Sn₂CGe(112̄0) surface in R3m, rhombohedral, 6.0 Å thick by GGA-PBE => avg. NN distance rNN 2.213 Å, distance between the top and bottom atomic planes of the slab 5.101 Å, shortest interatomic distance 1.414 Å
AlGaN2 in P-4m2, (100) surface, 14.1 Å film by r²SCAN => IP 5.8 eV
cubic zinc monoselenide(110) surface, 5.9 Å thick by HSE => IP 6.2 eV [experimental value: ionisation energy = 6.82 eV ((110) face, photothreshold)]
titanium(IV) oxide(B) in C2/m, monoclinic by GGA-PBEsol => calculated largest Eg near the Fermi energy 2.732 eV, calculated HOMO-LUMO gap 2.732 eV [experimental value: band gap = 3.0 eV (TiO2 (B), n-type)]
ordered Hf₀.₂₅Zr₀.₇₅ in P6̄m2, hexagonal by RPBE => calculated band gap 0.0 eV
ordered Ge₀.₂₅Si₀.₇₅ in P3m1, trigonal, germanium-site arsenic (AsGe) (next to 1 Ge and 3 Si), 1 in every 9 substituted by LDA (remark: doubtful: it includes the strain energy of another functional's geometry) => energy of substitution 0.5 eV
Y₂Sc₃N₅ in C2/m, monoclinic by GGA-PBE => calculated HOMO-LUMO gap 0.055 eV
ordered Zn₀.₅Cd₀.₅O, (110)-oriented film, ~9 Å thick ({100} of the parent cubic lattice), outermost Cd replaced by Mn by GGA-PBE => avg. NN distance rNN 2.152 Å, geometric thickness (center to center of the outermost atoms) 6.897 Å, substituent–host nearest-neighbor distance in the film 2.085 Å
TiHf₂NbC₄ in P1̄, triclinic, carbon-site chlorine (ClC) (next to 3 Hf, 1 Nb and 2 Ti), 1 in every 16 substituted by GGA-PBEsol => D(E) averaged from about 0.4 eV below to about 0.4 eV above EF 0.269 states/eV per atom
InGaO₃ II(101̄0) surface, 8.6 Å thick by GGA-PBEsol => electron affinity (EA) 5.0 eV
NiO (nickel monoxide) in R3̄m, rhombohedral, nickel-site copper (CuNi), 1 in every 14 substituted by LDA+U => M_tot per cell 1 Bohr magnetons, maximum local spin moment 1.688 Bohr magnetons
K2NiF4-type dipotassium manganese tetrafluoride, neutral hydrogen at an interstitial site (Hᵢ), 28-atom supercell by GGA-PBEsol => maximum displacement of a host atom from its unrelaxed position 1.992 Å